Crystal, System, Theory, Remark, Harmonic vibrational wavenumber ν̃ [cm^-1]
alpha-cristobalite SiO2 (101) surface carrying 4.9 × 10¹⁴ single silanols/cm², "band of the O-H stretch of OH bonded to Si (one mode per cell) at the reacting site before the step O-SiMe3* + SiCl4 → O-SiCl3* + SiMe3Cl (earlier: SiMe3(NMe2) binds at O-H and loses NMe2 as HNMe2), 1.6 nm² surface cell", HSE06-D3(BJ), such values missed their lab check in r2SCAN+rVV10, 3856